Computed values

We ran PBE on hcp silver (P6₃/mmc, No. 194) (remark: doubtful: it includes the strain energy of another functional's geometry) and found that its E − E_fcc is 0.74 meV per atom.